bare α-Al₂O₃ (0001) substrate, surface Al atom (bonded to 6 O, and to Si of the adsorbate; 1.2 Å below the adsorbate-free surface's top heavy atom) beside reacted SiBr4 (split into Br3Si (on Al and O) and Br (on Al)), adsorption density 0.73 nm⁻²
functional: HSE06 ΔSCF on r2SCAN+rVV10 geometries
remark: its lab check passed, but had no case like this; its calibration, in a metal, may not carry over; other products may be lower
core-level Al 2p3/2 binding energy (from the vacuum level of the adsorbate-free surface, calibrated to one measured line): 79.05 eV